Computed values

harmonic transition-state theory on optB88-vdW//rev-vdW-DF2 run on reaction of adsorbed H₂O with adsorbed F to give adsorbed HF and adsorbed OH on Rh(111) pre-covered with 11.9 F atoms per nm², slab cell with a surface area of 1.01 nm² (remark: the same calculation in rev-vdW-DF2 missed its lab check on clean surfaces' barriers; an adsorbed state may be short-lived; the barrier may be too low, as DFT didn't follow the whole path) finished: log10 of the reverse reaction rate per site in s⁻¹ at unit coverages and 300 °C = 3.2